| compound | case | functional | remark | activation barrier from the separately adsorbed reactants [eV] |
|---|---|---|---|---|
| reaction Rh(hfac)(CO)2* + O* → Rh(CO)2* + CF3C(O)2CHC(CF3)O* on Rh(211) | hfac: hexafluoroacetylacetonate | optB88-vdW//rev-vdW-DF2 | the same calculation in rev-vdW-DF2 missed its lab check; the path may rise further; the barrier may be too low, as DFT didn't follow the whole path; a much lower path may exist; only an estimate, as no saddle converged | 1.33 |
| step Mo(CO)₆* + O* → Mo(CO)₅* + CO₂* on Mo(110) with a preadsorbed O coverage of 9.1 nm⁻² | 1.75 nm² cell | r2SCAN+rVV10//rev-vdW-DF2 | the same calculation in rev-vdW-DF2 missed its lab check on clean surfaces' barriers; the barrier may be too high, as the path starts above the reactants' lowest state; the saddle has no imaginary mode on a rigid slab | 2.58 |